Computed values

Calculations on the elementary step cyclo[CCHCH2CH2CHCHCH2CH]* → cyclo[CCH2CH2CHCCHCH2CH]* + H* on the Pt(111) surface with optB88-vdW//rev-vdW-DF2 (remark: not checked against measurements) yield a reaction energy (each species adsorbed separately) of -0.15 eV.
With rev-vdW-DF2//r2SCAN+rVV10, we obtain for the etch step (*Ge)GeI3 → *GeI + GeI2(g) (GeI2 leaving; once the site has reacted with 2 HI) on Ge(100)-(2×1), with one H on each dimer atom (1.28 nm² cell) (remark: not checked against measurements; may include the relief of strain in an etched pit) a reaction energy (to the adsorbed products, before desorption) of 0.14 eV.
With ωB97M-V//r2SCAN+rVV10 with a CCSD(T) cluster correction, we obtain for the reaction O-H* + O-POCl2* → (O)2POCl* + HCl (later ligand exchange; following O-H* + POCl3 → O-POCl2* + HCl; the grafted P is bonded to one O of the surface) on amorphous SiO2 with 4.1 OH per nm² (1.45 nm² cell) (remark: not checked against measurements; one patch of a glass that a learned potential made) a reaction energy (to the separated products) of 0.14 eV, a reaction energy (to the adsorbed products, before desorption) of -0.09 eV and a desorption energy of the gaseous product of 0.24 eV.
With rev-vdW-DF2, we obtain for the reaction RhO* → Rh* + O* on Rh(100) (remark: this method puts whole depositions too far uphill) a reaction energy (each species adsorbed separately) of -0.13 eV.